Calculated properties

compound & space group & case & theory & remark & result \\
\hline
Hf2Se & - & (0001) film, about 12 Å thick, with Ti for the outermost Hf & PBEsol & - & density of states within about 0.2 eV of the Fermi level 0.798 states/eV per atom; spin polarisation near the Fermi level -21.09 %; largest spin moment on one atom 0.643 μB \\
LaCu2P2 (10-11) & P-3m1 & 12.1-Å-thick slab & HISS & - & density of states within about 0.2 eV of the Fermi level 0.500 states/eV per atom \\
Hf2CuSi4 (001) & Cmcm & 5.5-Å-thick slab & PBEsol & doubtful & density of states within about 0.2 eV of the Fermi level 0.583 states/eV per atom \\
CaPdBi & F-43m & (110) surface, 9.5 Å film & r2SCAN & - & density of states within about 0.2 eV of the Fermi level 0.624 states/eV per atom \\
Sc3IrGa2Al3 & - & (10-10) film, about 12 Å thick (on the ordered crystal's own axes) & LDA & - & density of states within about 0.2 eV of the Fermi level 0.685 states/eV per atom \\
TaAu & - & (101) film, about 8 Å thick ({221} on the underlying cubic axes) & r2SCAN & - & density of states within about 0.2 eV of the Fermi level 0.614 states/eV per atom \\
In2GaNSb2 & P3m1 & - & r²SCAN+D3(BJ)+SOC & - & density of states within about 0.2 eV of the Fermi level 0.161 states/eV per atom \\
Ti3CN2 (100) & P4/nmm & 7.5-Å-thick slab & r2SCAN & - & density of states within about 0.2 eV of the Fermi level 0.407 states/eV per atom \\
Y4RhNi (010) & C2/c & 13.1-Å-thick slab & r2SCAN & - & density of states within about 0.2 eV of the Fermi level 1.028 states/eV per atom \\
Zr2IrZn & P21/m & - & LDA & - & density of states within about 0.2 eV of the Fermi level 0.516 states/eV per atom \\
LiVF4 (010) & Cmmm & 10.0-Å-thick slab & WC & - & density of states within about 0.2 eV of the Fermi level 0.668 states/eV per atom; spin polarisation near the Fermi level 100 %; largest spin moment on one atom 1.905 μB \\
V8N (100) & P42/mnm & 17.2-Å-thick slab & r2SCAN & - & density of states within about 0.2 eV of the Fermi level 1.006 states/eV per atom \\
EuGa (001) & C2/m & 5.2-Å-thick slab & HISS & - & density of states within about 0.2 eV of the Fermi level 0.575 states/eV per atom; spin polarisation near the Fermi level -35.37 %; largest spin moment on one atom 7.084 μB \\
VSn (001) & I4/mmm & 7.4-Å-thick slab & rMGGAC & doubtful & density of states within about 0.2 eV of the Fermi level 0.863 states/eV per atom \\
Pd2Bi (10-10) & P-62m & 13.3-Å-thick slab & HSEsol & - & density of states within about 0.2 eV of the Fermi level 0.372 states/eV per atom \\
Ir2CoAl & P3m1 & - & r2SCAN & - & density of states within about 0.2 eV of the Fermi level 0.621 states/eV per atom; mean Fermi velocity 3.903 10⁵ m/s; spin polarisation near the Fermi level -13.07 %; largest spin moment on one atom 1.889 μB \\